## NaLiHg intermetallic in P-6m2, No. 187, In at the Li position, 1 in 12
PBE results
remark: doubtful
substitution energy: -0.14 eV

## SiC (silicon carbide) in P3m1, No. 156, P at the C position (site 4 of 5), 1 in 20
revPBE results
remark: doubtful: it includes the strain energy of another functional's geometry
substitution energy: 2.59 eV

## magnesium mercury zinc oxide MgHg₃Zn₂O₆ in P3m1, No. 156, Ga at the Zn position (site 2 of 2), 1 in 6
LDA results
remark: doubtful: it includes the strain energy of another functional's geometry
substitution energy: -1.68 eV

## ordered Ge₀.₈Si₀.₂ in C2/m, No. 12, Al at the Ge position (site 2 of 4), 1 in 24
PET-OMat-S (machine-learned potential) results
substitution energy: 0.30 eV

## Pb5 S3 Se3 Sn1 in P1, No. 1, Cl at the S position (next to 5 Pb and 1 Sn), 1 in 6
PBE results
remark: doubtful: it includes the strain energy of another functional's geometry
substitution energy: -0.29 eV

## zinc aluminate spinel, Ge at the Al position, 1 in 8
PBEsol results
substitution energy: 5.68 eV

## Fe₂As (diiron arsenide) in P4/nmm, No. 129, Ni at the Fe position (12-fold site), 1 in 16
SevenNet-l3i5 (machine-learned potential) results
substitution energy: 0.10 eV

## Al (aluminum) in I4/mmm, No. 139, Fe substitutional, 1 in 36
SevenNet-0 (machine-learned potential) results
substitution energy: -0.86 eV

## LiMg₂ intermetallic in P-3m1, No. 164, Pb at the Mg position (next to 12 Mg), 1 in 16
MACE-MPA-0 (machine-learned potential) results
substitution energy: -0.18 eV

## titanium chromium nitride Ti₂CrN₃ in P-3m1, No. 164, Sn at the Cr position, 1 in 4
PET-OMat-S (machine-learned potential) results
substitution energy: 3.62 eV

## Al1 C2 Ge1 Ti4 in P-6m2, No. 187, Si at the Ge position, 1 in 4
LDA results
substitution energy: 0.12 eV

## tantalum tin selenide TaSnSe₄ in P-3m1, No. 164, As at the Se position (next to 3 Sn), 1 in 16
PET-OMAD-S (machine-learned potential) results
remark: doubtful: it includes the strain energy of another functional's geometry
substitution energy: 1.26 eV

## Al1 Bi1 Ga1 Sb1 in R3m, No. 160, Si at the Sb position, 1 in 7
LDA results
remark: doubtful
substitution energy: 0.66 eV

## CuAu-type In₀.₅Ga₀.₅As, Ge at the As position, 1 in 16
PET-OMAD-S (machine-learned potential) results
substitution energy: 0.95 eV

## zirconium molybdenum sulfide ZrMoS₄ in P-6m2, No. 187, Cl at the S position (next to 3 Zr), under -1.6% of biaxial strain in the (0001) plane, 1 in 16
MACE-MPA-0 (machine-learned potential) results
remark: doubtful: it includes the strain energy of another functional's geometry
substitution energy: -1.13 eV

## Al2InGaP3As in Cm, Cd substituting for Al (next to 2 As and 2 P), 1 in 12
PBE+D4 results
remark: doubtful: it includes the strain energy of another functional's geometry
substitution energy: 1.89 eV